| Compound | Symmetry | Case | Method | Remark | Result |
|---|---|---|---|---|---|
| bixbyite In2O3 | Ia-3 | Al on In's site next to Mo on In's site, in its lowest form at each charge | DFT-r2SCAN | not checked against measurements | algebraically smallest eigenvalue of Pij, the elastic dipole tensor, in the +3 charge state with EF at the valence-band edge (positive if the crystal expands) -12.7 eV; median eigenvalue of Pij for q = +3 and EF = Ev (positive = lattice expansion) -9.5 eV; maximum eigenvalue of the elastic dipole tensor Pij for q = +3 and EF = E_VBM (positive = expansive) -8.0 eV |
| corundum (Al2O3) | - | Be on the Al site, net spin 3 μB at charge +2 and 2 μB at charge +1 | DD-r2SCAN | the spin is unsure | ΔQ in the one-dimensional configuration coordinate diagram (+2/+1) 1.65 amu^½ Å; maximum ionic displacement between the +2 and +1 charge states 0.17 angstrom |